Relaxed structures from a DFT study of ZrCl4 adsorbed on α-cristobalite SiO2(101) with 4.9 OCH3 per nm²

They can include metastable forms and reference structures, such as a clean host or a free molecule. Learned potentials proposed many of the starting structures, and made any amorphous part.

A slab (C8Cl4H32O64Si32Zr), relaxed in r2SCAN+rVV10 with the first 40 atoms held:
141
Lattice="12.8567 0 0 -2.0524 12.6918 0 0 0 31" pbc="T T F"
H 7.08 2.814 5
H 3.353 5.987 5
H -0.375 9.16 5
H 8.755 12.333 5
H 1.73 0.184 5.474
H 10.859 3.357 5.474
H 7.132 6.53 5.474
H 3.405 9.703 5.474
O 5.86 1.102 6.332
O 2.133 4.275 6.332
O 11.262 7.448 6.332
O 7.535 10.621 6.332
Si 6.589 2.542 6.355
Si 2.862 5.715 6.355
Si -0.866 8.888 6.355
Si 8.264 12.061 6.355
Si 2.254 0.294 6.843
O 9.267 0.518 6.773
Si 11.383 3.467 6.843
O 5.539 3.691 6.773
Si 7.656 6.64 6.843
O 1.812 6.864 6.773
Si 3.929 9.813 6.843
O 10.941 10.037 6.773
O 0 2.816 6.898
O 9.129 5.989 6.898
O 5.402 9.162 6.898
O 1.675 12.335 6.898
Si 5.232 0.017 7.345
O 2.383 1.84 7.29
Si 1.505 3.19 7.345
O 11.512 5.013 7.29
Si 10.634 6.363 7.345
O 7.785 8.186 7.29
Si 6.907 9.536 7.345
O 4.058 11.358 7.29
O 7.806 2.577 7.414
O 4.078 5.75 7.414
O 0.351 8.923 7.414
O 9.48 12.096 7.414
Si 5.376 4.893 7.844
Si 1.646 8.064 7.844
Si 10.775 11.236 7.84
Si 9.106 1.719 7.853
O 10.41 2.669 7.867
O 6.679 5.847 7.865
O 2.952 9.02 7.866
O -0.773 12.186 7.867
O 5.264 0.636 8.84
O 1.532 3.826 8.832
O 10.693 7.02 8.814
O 6.96 10.168 8.832
O 5.168 4.298 9.327
O 1.435 7.472 9.328
O 10.524 10.624 9.307
O 8.935 1.15 9.369
O 9.4 5.252 10.204
Si 4.706 0.354 10.327
O 0.281 2.079 10.298
Si 0.996 3.529 10.329
Si 10.112 6.701 10.284
O 5.593 8.482 10.281
Si 6.422 9.864 10.319
O 1.923 11.608 10.328
O 9.051 7.841 10.689
O 5.422 11.074 10.735
Si 9.578 1.369 10.841
O 3.692 1.52 10.764
Si 5.778 4.475 10.813
O -0.056 4.666 10.778
Si 2.038 7.607 10.819
O -0.211 10.076 10.773
Si -1.687 10.737 10.779
O 7.251 3.824 10.891
O 3.511 6.952 10.884
O 11.026 0.696 10.97
O 5.913 6.033 11.226
O -1.53 12.281 11.218
O 9.644 2.905 11.284
Si 8.753 4.261 11.31
Si 5.016 7.372 11.299
O 2.172 9.159 11.271
Si 1.26 10.497 11.289
O 5.945 0.365 11.376
Si 12.579 0.986 11.354
O 2.224 3.581 11.377
O 11.316 6.746 11.358
O 7.609 9.851 11.396
Si 3.521 2.726 11.829
O 4.795 3.723 11.842
Si -0.26 5.888 11.827
O 1.067 6.825 11.839
Si 8.914 8.997 11.821
O 10.236 9.936 11.815
Si 5.233 12.282 11.759
O 8.579 0.582 11.902
O 8.825 5.031 12.715
O -0.058 1.584 12.832
O 5.079 8.03 12.777
O 1.211 11.127 12.779
O 3.342 2.079 13.292
O -0.564 5.407 13.333
O 8.692 8.39 13.291
H 3.816 10.268 13.274
O 5.232 11.784 13.335
H 6.956 4.624 13.548
H 0.525 3.686 13.72
C 7.872 5.176 13.761
H -0.502 10.503 13.779
H 1.472 0.636 13.855
H 7.645 6.238 13.87
H 4.964 6.287 13.92
H 10.12 7.03 13.947
C 4.652 7.336 13.943
H 0.886 9.392 13.901
C 0.588 10.446 13.864
C 4.13 11.068 13.944
C 0.412 0.867 13.975
H 3.561 7.38 14.036
Cl 6.712 1.97 14.129
C 0.363 4.683 14.133
Cl 8.275 11.594 14.063
H 3.314 11.766 14.127
H 10.642 12.645 14.127
H 1.319 5.213 14.2
C 9.733 8.021 14.193
H 10.551 8.746 14.16
H 3.928 3.746 14.408
Zr 8.66 0.577 14.462
C 3.431 2.779 14.526
Cl 10.149 2.386 14.68
H 8.302 4.782 14.682
H 0.269 1.511 14.843
H 5.107 7.818 14.808
H 0.893 10.935 14.79
H 2.429 2.934 14.931
H 4.502 10.647 14.875
H -0.065 4.588 15.132
H 4.016 2.178 15.221
H 9.311 8.013 15.198
Cl 6.05 12.578 16.634

A slab (C8Cl4H32O64Si32Zr), relaxed in r2SCAN+rVV10 with the first 40 atoms held:
141
Lattice="12.8567 0 0 -2.0524 12.6918 0 0 0 31" pbc="T T F"
H 7.08 2.814 5
H 3.353 5.987 5
H -0.375 9.16 5
H 8.755 12.333 5
H 1.73 0.184 5.474
H 10.859 3.357 5.474
H 7.132 6.53 5.474
H 3.405 9.703 5.474
O 5.86 1.102 6.332
O 2.133 4.275 6.332
O 11.262 7.448 6.332
O 7.535 10.621 6.332
Si 6.589 2.542 6.355
Si 2.862 5.715 6.355
Si -0.866 8.888 6.355
Si 8.264 12.061 6.355
Si 2.254 0.294 6.843
O 9.267 0.518 6.773
Si 11.383 3.467 6.843
O 5.539 3.691 6.773
Si 7.656 6.64 6.843
O 1.812 6.864 6.773
Si 3.929 9.813 6.843
O 10.941 10.037 6.773
O 0 2.816 6.898
O 9.129 5.989 6.898
O 5.402 9.162 6.898
O 1.675 12.335 6.898
Si 5.232 0.017 7.345
O 2.383 1.84 7.29
Si 1.505 3.19 7.345
O 11.512 5.013 7.29
Si 10.634 6.363 7.345
O 7.785 8.186 7.29
Si 6.907 9.536 7.345
O 4.058 11.358 7.29
O 7.806 2.577 7.414
O 4.078 5.75 7.414
O 0.351 8.923 7.414
O 9.48 12.096 7.414
Si 5.372 4.888 7.844
Si 1.65 8.065 7.845
Si 10.777 11.237 7.841
Si 9.105 1.722 7.85
O 10.412 2.669 7.867
O 6.677 5.844 7.865
O 2.951 9.025 7.864
O -0.773 12.189 7.867
O 5.256 0.655 8.832
O 1.53 3.827 8.826
O 10.705 7.006 8.824
O 6.933 10.161 8.839
O 5.148 4.259 9.311
O 1.473 7.469 9.332
O 10.553 10.635 9.317
O 8.924 1.166 9.366
O 9.407 5.233 10.198
Si 4.73 0.377 10.33
Si 1.027 3.547 10.332
Si 10.122 6.678 10.294
O 5.588 8.46 10.306
Si 6.415 9.843 10.332
O 1.959 11.625 10.341
O 0.337 2.088 10.364
O 9.065 7.822 10.702
Si 9.592 1.351 10.829
O 3.707 1.515 10.814
O 7.293 3.77 10.769
Si 5.817 4.415 10.774
O -0.032 4.682 10.77
Si 2.078 7.613 10.824
O -0.179 10.1 10.801
Si -1.66 10.752 10.79
O 5.408 11.033 10.796
O 11.051 0.691 10.888
O 3.542 6.949 10.931
O 5.962 5.977 11.149
O -1.511 12.293 11.245
O 5.993 0.409 11.349
O 9.677 2.878 11.327
O 2.282 3.649 11.34
Si 8.759 4.22 11.288
Si 5.073 7.308 11.319
O 2.214 9.171 11.255
Si 1.304 10.507 11.297
Si 12.572 0.985 11.37
O 11.309 6.711 11.394
O 7.626 9.835 11.385
Si 3.53 2.761 11.843
O 4.876 3.657 11.843
Si -0.226 5.893 11.829
O 1.074 6.861 11.832
Si 8.937 8.993 11.816
O 10.256 9.937 11.811
Si 5.253 12.291 11.769
O 8.628 0.534 11.88
O 8.661 4.974 12.698
O 5.226 7.861 12.829
O 1.289 11.124 12.798
O -0.221 1.541 12.88
H 3.97 10.189 12.984
O 3.14 2.279 13.329
O -0.479 5.384 13.335
O 8.746 8.388 13.296
O 5.163 11.859 13.363
H 0.78 3.749 13.626
H 1.22 0.266 13.678
H 4.484 0.719 13.68
H 6.566 6.49 13.65
H -0.312 10.191 13.753
C 4.399 10.719 13.832
H 10.05 3.939 13.858
C 9.381 4.797 13.915
C 5.698 7.086 13.936
C 0.755 10.388 13.896
C 0.391 0.899 14
Cl 7.234 2.298 13.98
H 10.65 7.894 13.984
H 1.278 9.435 14.021
Cl 8.241 11.553 14.039
C 0.482 4.676 14.117
H 9.975 5.688 14.103
C 3.903 1.472 14.217
H 1.368 5.294 14.289
H 4.905 6.431 14.306
C 9.738 8.4 14.315
H 5.079 10.058 14.363
H 12.506 0.304 14.533
H 3.616 11.084 14.493
Zr 8.653 0.49 14.634
H 9.976 9.425 14.608
H 0.776 1.677 14.659
H 8.667 4.638 14.722
H 5.991 7.78 14.722
H 4.578 2.094 14.803
H 0.884 10.988 14.797
H 3.205 0.965 14.886
H 0.015 4.439 15.073
H 9.331 7.871 15.177
Cl 10.241 1.869 15.711
Cl 5.518 12.291 16.509

A slab (C8Cl4H32O64Si32Zr), relaxed in r2SCAN+rVV10 with the first 40 atoms held:
141
Lattice="12.8567 0 0 -2.0524 12.6918 0 0 0 31" pbc="T T F"
H 7.08 2.814 5
H 3.353 5.987 5
H -0.375 9.16 5
H 8.755 12.333 5
H 1.73 0.184 5.474
H 10.859 3.357 5.474
H 7.132 6.53 5.474
H 3.405 9.703 5.474
O 5.86 1.102 6.332
O 2.133 4.275 6.332
O 11.262 7.448 6.332
O 7.535 10.621 6.332
Si 6.589 2.542 6.355
Si 2.862 5.715 6.355
Si -0.866 8.888 6.355
Si 8.264 12.061 6.355
Si 2.254 0.294 6.843
O 9.267 0.518 6.773
Si 11.383 3.467 6.843
O 5.539 3.691 6.773
Si 7.656 6.64 6.843
O 1.812 6.864 6.773
Si 3.929 9.813 6.843
O 10.941 10.037 6.773
O 0 2.816 6.898
O 9.129 5.989 6.898
O 5.402 9.162 6.898
O 1.675 12.335 6.898
Si 5.232 0.017 7.345
O 2.383 1.84 7.29
Si 1.505 3.19 7.345
O 11.512 5.013 7.29
Si 10.634 6.363 7.345
O 7.785 8.186 7.29
Si 6.907 9.536 7.345
O 4.058 11.358 7.29
O 7.806 2.577 7.414
O 4.078 5.75 7.414
O 0.351 8.923 7.414
O 9.48 12.096 7.414
Si 9.105 1.722 7.85
Si 5.373 4.888 7.844
Si 1.651 8.064 7.845
Si 10.777 11.238 7.84
O 10.412 2.669 7.867
O 6.677 5.844 7.865
O 2.951 9.025 7.864
O -0.773 12.189 7.867
O 5.257 0.654 8.834
O 1.529 3.828 8.826
O 10.704 7.005 8.825
O 6.935 10.163 8.838
O 5.148 4.26 9.311
O 1.476 7.469 9.333
O 10.549 10.636 9.317
O 8.923 1.165 9.365
O 9.408 5.23 10.2
Si 4.729 0.373 10.33
Si 1.026 3.546 10.332
Si 10.122 6.676 10.294
O 5.591 8.455 10.294
Si 6.413 9.839 10.329
O 1.957 11.622 10.339
O 0.338 2.085 10.362
O 9.063 7.819 10.703
Si 9.59 1.348 10.828
O 3.706 1.51 10.816
O 7.293 3.769 10.77
Si 5.817 4.415 10.776
O -0.033 4.679 10.771
Si 2.077 7.614 10.826
O -0.183 10.099 10.797
Si -1.663 10.751 10.79
O 5.402 11.026 10.793
O 11.05 0.69 10.884
O 3.543 6.954 10.939
O 5.961 5.976 11.154
O -1.513 12.292 11.248
O 9.673 2.874 11.33
O 2.282 3.647 11.338
Si 8.759 4.217 11.29
Si 5.076 7.311 11.318
O 2.209 9.171 11.259
Si 1.298 10.507 11.295
O 5.99 0.402 11.352
Si 12.57 0.984 11.37
O 11.309 6.711 11.393
O 7.623 9.832 11.383
Si 3.529 2.759 11.843
O 4.876 3.654 11.843
Si -0.227 5.891 11.829
O 1.073 6.858 11.833
Si 8.934 8.992 11.815
O 10.253 9.935 11.811
Si 5.253 12.284 11.767
O 8.628 0.525 11.877
O 8.665 4.972 12.7
O 5.237 7.876 12.823
O 1.277 11.127 12.796
O -0.227 1.544 12.879
H 3.952 10.195 12.979
O 3.138 2.28 13.329
O -0.483 5.383 13.335
O 8.738 8.389 13.295
O 5.167 11.848 13.361
H 0.807 3.77 13.618
H 6.579 6.505 13.64
H 1.21 0.266 13.678
H 4.471 0.713 13.688
H -0.34 10.198 13.729
C 4.365 10.734 13.83
H 10.041 3.921 13.859
C 9.378 4.783 13.919
C 5.73 7.123 13.934
C 0.724 10.396 13.888
C 0.391 0.912 14.001
Cl 7.235 2.284 13.981
H 10.634 7.876 13.994
H 1.245 9.443 14.026
Cl 8.257 11.56 14.032
C 0.473 4.678 14.123
H 9.977 5.669 14.115
C 3.899 1.476 14.221
H 1.339 5.311 14.335
H 4.937 6.493 14.344
C 9.726 8.393 14.318
H 5.014 10.073 14.396
H 12.507 0.332 14.549
H 3.569 11.128 14.457
Zr 8.654 0.477 14.637
H 0.791 1.694 14.644
H 9.974 9.417 14.609
H 8.66 4.624 14.722
H 6.06 7.833 14.692
H 4.582 2.097 14.798
H 0.838 11 14.789
H 3.2 0.981 14.898
H -0.013 4.404 15.06
H 9.31 7.871 15.18
Cl 10.228 1.862 15.728
Cl 5.522 12.264 16.506

A slab (C8Cl4H32O64Si32Zr), relaxed in r2SCAN+rVV10 with the first 40 atoms held:
141
Lattice="12.8567 0 0 -2.0524 12.6918 0 0 0 31" pbc="T T F"
H 7.08 2.814 5
H 3.353 5.987 5
H -0.375 9.16 5
H 8.755 12.333 5
H 1.73 0.184 5.474
H 10.859 3.357 5.474
H 7.132 6.53 5.474
H 3.405 9.703 5.474
O 5.86 1.102 6.332
O 2.133 4.275 6.332
O 11.262 7.448 6.332
O 7.535 10.621 6.332
Si 6.589 2.542 6.355
Si 2.862 5.715 6.355
Si -0.866 8.888 6.355
Si 8.264 12.061 6.355
Si 2.254 0.294 6.843
O 9.267 0.518 6.773
Si 11.383 3.467 6.843
O 5.539 3.691 6.773
Si 7.656 6.64 6.843
O 1.812 6.864 6.773
Si 3.929 9.813 6.843
O 10.941 10.037 6.773
O 0 2.816 6.898
O 9.129 5.989 6.898
O 5.402 9.162 6.898
O 1.675 12.335 6.898
Si 5.232 0.017 7.345
O 2.383 1.84 7.29
Si 1.505 3.19 7.345
O 11.512 5.013 7.29
Si 10.634 6.363 7.345
O 7.785 8.186 7.29
Si 6.907 9.536 7.345
O 4.058 11.358 7.29
O 7.806 2.577 7.414
O 4.078 5.75 7.414
O 0.351 8.923 7.414
O 9.48 12.096 7.414
Si 9.106 1.72 7.85
Si 5.375 4.89 7.846
Si 1.647 8.064 7.844
Si 10.777 11.237 7.84
O 10.411 2.669 7.867
O 6.678 5.847 7.865
O 2.952 9.02 7.866
O -0.772 12.188 7.867
O 5.256 0.646 8.839
O 1.529 3.842 8.821
O 10.691 7.013 8.819
O 6.955 10.165 8.834
O 5.173 4.276 9.324
O 1.438 7.469 9.328
O 10.549 10.63 9.314
O 8.925 1.153 9.363
O 9.446 5.217 10.217
Si 4.743 0.345 10.338
O 0.341 2.058 10.29
Si 1.018 3.525 10.319
Si 10.139 6.675 10.298
O 5.644 8.439 10.288
Si 6.445 9.836 10.326
O 1.986 11.585 10.335
O 9.069 7.8 10.728
Si 9.603 1.349 10.82
O 3.718 1.47 10.847
Si 5.803 4.429 10.806
O -0.048 4.638 10.79
Si 2.061 7.582 10.812
O -0.17 10.09 10.778
Si -1.652 10.738 10.783
O 5.423 11.014 10.777
O 11.061 0.691 10.89
O 7.286 3.804 10.861
O 3.537 6.931 10.852
O 5.926 5.985 11.225
O -1.507 12.278 11.242
Si 12.594 0.983 11.34
O 9.663 2.871 11.314
O 2.272 3.606 11.328
Si 8.779 4.233 11.322
Si 5.041 7.329 11.292
O 2.2 9.13 11.277
Si 1.309 10.481 11.291
O 6.005 0.363 11.36
O 11.353 6.733 11.36
O 7.65 9.844 11.384
O 4.848 3.651 11.846
Si -0.232 5.865 11.837
O 1.103 6.792 11.836
Si 8.948 8.989 11.826
O 10.281 9.911 11.807
Si 5.272 12.255 11.769
O 8.645 0.52 11.884
Si 3.518 2.731 11.854
O 8.851 4.998 12.727
O -0.131 1.601 12.816
O 5.1 7.968 12.778
O 1.288 11.108 12.788
H 3.936 10.217 13.185
O 3.123 2.278 13.345
O -0.531 5.386 13.343
O 8.719 8.428 13.315
O 5.264 11.81 13.356
H 6.941 4.781 13.535
H 0.84 3.84 13.635
H 1.158 0.233 13.701
H 4.397 0.665 13.698
C 7.891 5.275 13.739
H 4.77 6.17 13.799
H 7.738 6.353 13.782
H -0.379 10.344 13.774
Cl 7.007 2.149 13.929
H 10.217 7.123 13.938
C 4.674 7.252 13.933
C 0.709 10.4 13.882
C 0.412 0.981 13.979
H 1.111 9.385 13.954
C 4.363 10.854 13.957
Cl 8.399 11.638 14.004
C 3.803 1.406 14.237
C 0.415 4.699 14.158
H 3.628 7.487 14.154
C 9.76 8.073 14.223
H 10.526 8.852 14.253
Zr 8.777 0.603 14.431
H 1.223 5.374 14.456
H 3.582 11.398 14.486
H 12.473 0.514 14.556
H 0.892 1.756 14.573
H 4.945 10.251 14.65
H 8.275 4.903 14.689
H 3.052 0.887 14.835
H 5.298 7.557 14.773
H 0.943 10.944 14.797
H 4.456 1.978 14.894
Cl 10.278 2.338 14.956
H -0.11 4.347 15.045
H 9.315 7.981 15.213
Cl 5.948 12.524 16.506

A slab (C8Cl4H32O64Si32Zr), relaxed in r2SCAN+rVV10 with the first 40 atoms held:
141
Lattice="12.8567 0 0 -2.0524 12.6918 0 0 0 31" pbc="T T F"
H 7.08 2.814 5
H 3.353 5.987 5
H -0.375 9.16 5
H 8.755 12.333 5
H 1.73 0.184 5.474
H 10.859 3.357 5.474
H 7.132 6.53 5.474
H 3.405 9.703 5.474
O 5.86 1.102 6.332
O 2.133 4.275 6.332
O 11.262 7.448 6.332
O 7.535 10.621 6.332
Si 6.589 2.542 6.355
Si 2.862 5.715 6.355
Si -0.866 8.888 6.355
Si 8.264 12.061 6.355
Si 2.254 0.294 6.843
O 9.267 0.518 6.773
Si 11.383 3.467 6.843
O 5.539 3.691 6.773
Si 7.656 6.64 6.843
O 1.812 6.864 6.773
Si 3.929 9.813 6.843
O 10.941 10.037 6.773
O 0 2.816 6.898
O 9.129 5.989 6.898
O 5.402 9.162 6.898
O 1.675 12.335 6.898
Si 5.232 0.017 7.345
O 2.383 1.84 7.29
Si 1.505 3.19 7.345
O 11.512 5.013 7.29
Si 10.634 6.363 7.345
O 7.785 8.186 7.29
Si 6.907 9.536 7.345
O 4.058 11.358 7.29
O 7.806 2.577 7.414
O 4.078 5.75 7.414
O 0.351 8.923 7.414
O 9.48 12.096 7.414
Si 9.104 1.719 7.84
Si 5.378 4.894 7.841
Si 1.648 8.064 7.846
Si 10.778 11.236 7.849
O 10.409 2.672 7.867
O 6.679 5.849 7.865
O 2.952 9.02 7.866
O -0.774 12.192 7.866
O 1.535 3.837 8.823
O 10.659 7.025 8.816
O 6.955 10.179 8.824
O 5.237 0.6 8.862
O 8.894 1.121 9.323
O 5.197 4.287 9.324
O 1.443 7.463 9.329
O 10.589 10.646 9.339
O 0.366 2.061 10.326
Si 1.024 3.535 10.322
O 9.405 5.284 10.28
Si 10.129 6.728 10.309
O 5.65 8.478 10.299
Si 6.409 9.902 10.314
Si 4.753 0.347 10.384
O 1.987 11.594 10.478
O 5.38 11.073 10.726
O 11.037 0.617 10.798
Si 9.563 1.272 10.784
O 3.704 1.495 10.826
Si 5.844 4.465 10.794
O -0.076 4.623 10.768
O 3.564 6.93 10.834
Si 2.078 7.559 10.812
O 9.08 7.859 10.767
Si -1.653 10.773 10.83
O 7.312 3.802 10.865
O -0.173 10.13 10.888
O 9.702 2.821 11.218
O 5.972 6.019 11.206
Si 12.529 0.991 11.307
O 2.277 3.635 11.338
Si 8.826 4.177 11.3
O 11.38 6.773 11.327
Si 5.061 7.353 11.289
O 2.189 9.099 11.294
O -1.522 12.314 11.295
O 5.996 0.438 11.417
O 7.627 9.94 11.369
Si 1.322 10.454 11.403
O 8.62 0.493 11.837
Si 3.553 2.762 11.812
O 4.872 3.698 11.828
Si -0.238 5.861 11.805
O 1.139 6.712 11.813
Si 8.901 9.065 11.837
O 10.237 9.983 11.85
Si 5.241 12.254 11.822
O 12.506 1.642 12.79
O 8.914 4.79 12.795
O 5.096 7.97 12.783
O 1.303 10.929 12.965
O 3.333 2.258 13.338
O -0.624 5.358 13.289
O 8.584 8.554 13.33
O 5.009 11.696 13.32
H 0.595 3.737 13.744
H 9.96 7.03 13.716
H 6.083 9.963 13.736
H 10.808 1.028 13.821
H 10.225 3.573 13.847
C 11.899 0.963 13.887
H 5.305 6.246 13.931
C 4.783 7.208 13.943
H 7.011 11.475 13.881
H 10.143 12.603 13.919
C 9.244 4.04 13.956
H 3.097 4.235 13.992
H 3.703 7.04 14.014
C 6.036 11.008 14.044
H 8.493 3.268 14.152
C 0.256 4.682 14.175
C 9.551 7.931 14.178
H 5.392 1.04 14.268
C 3.348 3.24 14.371
H 1.115 5.314 14.417
H 10.365 8.622 14.404
Cl 0.408 8.19 14.569
H 12.231 1.444 14.807
H 4.341 3.292 14.825
H 9.272 4.731 14.799
H 5.104 7.779 14.814
Zr 1.096 10.423 14.808
H 2.618 2.958 15.129
H -0.294 4.477 15.095
H 9.044 7.661 15.105
H 5.787 11.058 15.104
C 5.421 0.72 15.304
H 3.979 12.525 15.428
Cl 3.737 0.273 15.759
Cl -0.93 11.182 15.814
Cl 3.14 9.934 15.929
H 5.718 1.517 15.978

A slab (C8H32O64Si32), relaxed in r2SCAN+rVV10 with the first 40 atoms held:
136
Lattice="12.8567 0 0 -2.0524 12.6918 0 0 0 27" pbc="T T F"
H 7.08 2.814 5
H 3.353 5.987 5
H -0.375 9.16 5
H 8.755 12.333 5
H 1.73 0.184 5.474
H 10.859 3.357 5.474
H 7.132 6.53 5.474
H 3.405 9.703 5.474
O 5.86 1.102 6.332
O 2.133 4.275 6.332
O 11.262 7.448 6.332
O 7.535 10.621 6.332
Si 6.589 2.542 6.355
Si 2.862 5.715 6.355
Si -0.866 8.888 6.355
Si 8.264 12.061 6.355
Si 2.254 0.294 6.843
O 9.267 0.518 6.773
Si 11.383 3.467 6.843
O 5.539 3.691 6.773
Si 7.656 6.64 6.843
O 1.812 6.864 6.773
Si 3.929 9.813 6.843
O 10.941 10.037 6.773
O 0 2.816 6.898
O 9.129 5.989 6.898
O 5.402 9.162 6.898
O 1.675 12.335 6.898
Si 5.232 0.017 7.345
O 2.383 1.84 7.29
Si 1.505 3.19 7.345
O 11.512 5.013 7.29
Si 10.634 6.363 7.345
O 7.785 8.186 7.29
Si 6.907 9.536 7.345
O 4.058 11.358 7.29
O 7.806 2.577 7.414
O 4.078 5.75 7.414
O 0.351 8.923 7.414
O 9.48 12.096 7.414
Si 9.104 1.719 7.839
Si 5.377 4.891 7.844
Si 1.65 8.064 7.847
Si 10.775 11.237 7.841
O 10.407 2.674 7.865
O 6.679 5.846 7.865
O 2.952 9.021 7.865
O -0.775 12.188 7.867
O 5.277 0.626 8.844
O 1.543 3.825 8.832
O 10.673 7.004 8.828
O 6.932 10.175 8.832
O 8.906 1.109 9.316
O 5.184 4.285 9.326
O 1.465 7.468 9.336
O 10.538 10.635 9.317
Si 4.743 0.361 10.345
O 0.289 2.1 10.324
Si 1.018 3.541 10.33
O 9.353 5.303 10.291
Si 10.116 6.725 10.315
O 5.625 8.479 10.307
Si 6.388 9.904 10.328
O 1.933 11.625 10.352
O 3.703 1.531 10.74
O 9.084 7.883 10.744
O 11.018 0.606 10.843
Si 9.552 1.278 10.785
Si 5.818 4.449 10.804
O -0.035 4.682 10.767
Si 2.076 7.616 10.826
O -0.203 10.094 10.79
Si -1.669 10.77 10.787
O 5.36 11.065 10.772
O 7.284 3.777 10.878
O 3.553 6.972 10.913
O 9.706 2.838 11.179
O 5.964 6.007 11.204
O -1.512 12.317 11.226
Si 12.525 0.983 11.301
Si 8.8 4.169 11.294
Si 5.075 7.351 11.32
O 2.183 9.167 11.271
Si 1.277 10.507 11.302
O 5.95 0.399 11.418
O 2.247 3.592 11.377
O 11.337 6.749 11.373
O 7.615 9.937 11.377
O 8.576 0.544 11.83
Si 3.544 2.724 11.814
O 4.838 3.699 11.846
Si -0.228 5.898 11.82
O 1.097 6.829 11.842
Si 8.901 9.078 11.823
O 10.235 10.003 11.842
Si 5.23 12.271 11.851
O 12.568 1.589 12.805
O 8.893 4.755 12.802
O 5.184 7.943 12.82
O 1.21 11.117 12.802
O 3.354 2.082 13.282
O -0.518 5.38 13.325
O 8.624 8.537 13.318
H 3.905 10.111 13.341
O 5.17 11.77 13.379
H 0.591 3.667 13.72
H 9.775 6.847 13.705
H -0.349 10.075 13.709
H 6.413 6.546 13.753
H 11.284 0.359 13.896
C 12.292 0.783 13.946
H 10.127 3.456 13.852
C 9.152 3.941 13.942
C 0.691 10.368 13.891
C 5.59 7.229 13.979
C 4.164 10.964 13.974
H -1.889 12.664 14.03
H 8.379 3.177 14.066
C 0.458 4.685 14.095
H 1.42 5.207 14.072
C 9.599 7.85 14.098
H 10.546 8.398 14.114
H 1.285 9.464 14.067
H 3.268 11.557 14.164
H 4.452 3.458 14.397
H 4.75 6.662 14.392
C 3.672 2.7 14.515
H 5.932 7.956 14.714
H 12.364 1.42 14.828
H 9.157 4.59 14.818
H 0.729 10.998 14.78
H 2.781 3.169 14.944
H 4.561 10.586 14.917
H 0.102 4.647 15.125
H 9.215 7.779 15.116
H 4.029 1.932 15.202
